Crystal & Case & Method & Remark & log10(r_net / s⁻¹) per site at 150 °C, competing reactions neglected & log10(r_net / s⁻¹) per site at 250 °C, competing reactions neglected & log10(r_net / s⁻¹) per site at 350 °C, competing reactions neglected \\
\hline
amorphous SiO2 film surface with an areal OH density of 4.1/nm² & reaction [C2H3O2]* + Ru(acac)3 → acac* + [C2H3O2]Ru(acac)2 (Ru(acac)3 = tris(acetylacetonato)ruthenium) at a full inhibitor layer of acetic acid (bound by AcOH + OH* → C2H3O2* + H2O; 3.4 per nm²), 1.45 nm² slab cell, gas phase at 10 Pa & transition-state theory on rev-vdW-DF2//r²SCAN+rVV10 & not checked against measurements; crowded by its periodic images; from a constrained structure, not a true saddle; one patch of a glass that a learned potential made; the slab has a lower form; with estimated vibrations & -22.8 & -19.4 & -17.0 \\